HSE06 gives YCdInO$_4$ (#160) a computed lowest direct band-gap energy E$_{dir}$ of 2.459 eV. SevenNet-l3i5+D3(BJ) (machine-learned potential) gives HfAs$_2$O$_6$F$_2$ (#164) a lowest ω$_{opt}$(Γ) (< 0 if imaginary) of -45.70 cm-1. PBEsol gives Sr3Ca5N4Se (Cm) a bulk modulus of 47 GPa. PET-OMAD-S (machine-learned potential) predicts that Sr4GeTeI2 (P2/m) (+1.5% uniaxial strain along [100]) has an energy relative to the unstrained structure of 0.885 meV atom⁻¹ and a uniaxial stress (tension positive) of 0.507 GPa. r2SCAN gives TaAl (P63/mmc) a ρλ figure of merit for basal-plane transport of 9.144 10⁻¹⁶ Ω m² and a ρλ along the c-axis of 24.73 10⁻¹⁶ Ω m². HSE06 gives TiTa$_2$Al$_4$ (#139) a bulk modulus of 141 GPa. PET-OMat-S (machine-learned potential) predicts that AlB$_2$PAs$_2$ (#44) has an atomic volume of 16 A^3/atom. r2SCAN gives MnCo$_2$Pt (#123) a net spin moment of 2.0 μ_B/atom. r2SCAN+rVV10 predicts that scheelite-type scandium vanadate (+1.5% biaxial strain in the (001) plane) has an energy relative to the unstrained structure of 5.015 meV atom⁻¹ and a mean biaxial stress (tension positive) of 5.050 GPa. MACE-MPA-0+D3(BJ) (machine-learned potential) predicts that LiBSnO$_4$ (#82) (remark: without LO-TO splitting) has an ω$_{max}$(Γ) of 825 cm-1. WC predicts that NaLaHfSnO$_6$ (#146) has an atomic volume of 13 A^3/atom. LDA predicts that zinc diphosphide (ZnP$_2$) (#164) (on the lattice of HgP2) (remark: doubtful: it relaxed to a cell whose proportions differ from the given one's by over 8%; without LO-TO splitting) has an ω$_{max}$(Γ) of 508 cm-1. OFR2 predicts that TiTa$_2$W$_3$ (#123) (remark: doubtful: it includes the strain energy of another functional's geometry) has a formation energy per atom of 0.0 eV atom⁻¹. rVV10 predicts that SnHfS$_2$Se$_2$ (#156) has a lowest ω$_{opt}$(Γ) (< 0 if imaginary) of 13.94 cm-1. PET-MAD-S 1.6 (machine-learned potential) gives RaSrSTe (#160) an isotropic shear modulus μ (Hill approximation) of 17.93 GPa, a Young's modulus (Voigt–Reuss–Hill average) of 46.58 GPa, a C11 of 59.77 GPa, a C12 of 25.00 GPa, a C13 of 30.79 GPa and a C33 of 54.81 GPa. HSEsol+SOC gives rhombohedral Ca1 O6 Pb1 Sr1 Zr1 (R3) a computed lowest direct band-gap energy E$_{dir}$ of 4.069 eV. DD-r2SCANH gives LiSnN (#186) (on the lattice of LiGeN) a computed lowest direct band-gap energy E$_{dir}$ of 1.753 eV. RPA@r2SCAN predicts that KCoSe2 (R3m) has a formation energy per atom of -0.7 eV atom⁻¹. r2SCAN+rVV10 predicts that AgCo$_7$ (#123) has a net spin moment of 1.6 μ_B/atom. r2SCAN+D3(BJ) predicts that aluminum monotelluride (AlTe) (#160) (at 4 GPa) has a length of lattice vector a of 3.975 Å, a cell length c of 24.48 Å, a volumetric mass density of 4.599 g/cc, a mean NN distance of 2.566 Å, a shortest Al nearest-neighbour distance of 2.507 Å and a longest Al–X distance (X = first-shell neighbor) of 2.627 Å. r2SCAN gives B1 sodium fluoride (+3% biaxial strain in the (111) plane, other dimensions held) an energy relative to the unstrained structure of 8.506 meV atom⁻¹ and a mean biaxial stress (tension positive) of 3.563 GPa. MACE-MPA-0 (machine-learned potential) gives Ta$_2$CoAl$_3$ (#166) (remark: without LO-TO splitting) an ω$_{max}$(Γ) of 456 cm-1. PBEsol gives Sc$_6$AgAuIn$_4$ (#139) a bulk modulus of 82 GPa. PBEsol gives MoV3C4 (Pmm2) (remark: without LO-TO splitting) an ω$_{max}$(Γ) of 696 cm-1.